r2SCAN predicts that Ge substituting for As in CdSnPAs (I212121) (1 in 10) has a substitution energy E_sub of 1.31 eV. r²SCAN+rVV10 predicts that Ge-site Sn (SnGe) in titanium nickel germanide (TiNi3Ge2) (P63/mmc) (1 in every 12 substituted) (remark: doubtful: it includes the strain energy of another functional's geometry) has a substitution energy E_sub of 0.72 eV. r2SCAN predicts that Al substituting for Hg (site 2 of 2) in CdHg3Zn4Te8 (Pmm2) (1 in 6) has a substitution energy E_sub of 0.14 eV. MACE-MPA-0 (machine-learned potential) predicts that Fe substituting for Al (site 3 of 5) in InAl5N4P2 (Cm) (1 in 15) has a substitution energy E_sub of 1.95 eV. vdW-DF-cx predicts that Sb-site Ag (AgSb) (3-fold site) in Sb2AsS2 (C2/m) (1 in every 12 substituted) (remark: doubtful: it includes the strain energy of another functional's geometry) has a substitution energy E_sub of 1.59 eV. LDA predicts that Sn-site P (PSn) (next to 3 Ge and 1 Si) in Sn2Ge7Si7 (Pm) (1 in every 4 substituted) (remark: doubtful: it includes the strain energy of another functional's geometry) has a substitution energy E_sub of 0.09 eV. r²SCAN+SOC gives Cu-site Zn (ZnCu) in rubidium copper telluride (RbCuTe3) (C2/c) (1 in every 6 substituted) (remark: doubtful: it includes the strain energy of another functional's geometry) a substitution energy E_sub of -0.46 eV. LDA gives Sn-site As (AsSn) in dicalcium stannate (Ca2SnO4) (Pbam) (1 in every 4 substituted) (remark: doubtful: it includes the strain energy of another functional's geometry) a substitution energy E_sub of 2.50 eV. AM05 gives Pd-site Ag (AgPd) in intermetallic HfPdCu (P4/nmm) (1 in every 8 substituted) (remark: doubtful: it includes the strain energy of another functional's geometry) a substitution energy E_sub of 1.25 eV. r²SCAN+rVV10 gives Ga-site Al (AlGa) (site 4 of 4) in HgGa4Sb4Se (R3m) (1 in every 16 substituted) (remark: doubtful: it includes the strain energy of another functional's geometry) a substitution energy E_sub of -0.05 eV. LDA gives Mn-site Co (CoMn) in copper indium manganese selenide (Cu2InMnSe4) (I-42m) (1 in every 4 substituted) (remark: doubtful: it includes the strain energy of another functional's geometry) a substitution energy E_sub of 0.61 eV. r²SCAN+rVV10 gives Se substituting for S in BeCd3S4 (P-43m) (1 in 16) (remark: doubtful: it includes the strain energy of another functional's geometry) a substitution energy E_sub of 0.37 eV. r2SCAN predicts that Ga substituting for In (14-fold site) in Ca4MgIn3 (R-3m) (1 in 12) has a substitution energy E_sub of 0.31 eV. r2SCAN gives Hg substituting for In (site 1 of 2) in Ti2In5 (P4/mbm) (1 in 20) a substitution energy E_sub of 0.32 eV. PBEsol predicts that W-site Fe (FeW) in intermetallic WCrMn4 (F-43m) (1 in every 4 substituted) has a substitution energy E_sub of 0.57 eV. MACE-MPA-0 (machine-learned potential) gives Nb-site Ta (TaNb) in Zr5NbCN5 (P4/mmm) (1 in every 4 substituted) a substitution energy E_sub of 0.07 eV.